DFT results

DFT-r2SCAN run on Sc₂Hf₂GeSe₈ (C2/m) finished: shear modulus = 30 GPa, Young modulus = 73 GPa
DFT-r2SCAN run on Gd₂Si₂O₇ (gadolinium disilicate) (P4₁2₁2) finished: shear modulus = 63 GPa, Young modulus = 165 GPa
r2SCAN+rVV10 run on KNa₂BiTe₃ (P2₁3) finished: shear modulus = 9 GPa, Young modulus = 24 GPa
DFT-r2SCAN run on IrZn2 (I4/mmm) finished: shear modulus = 69 GPa, Young modulus = 183 GPa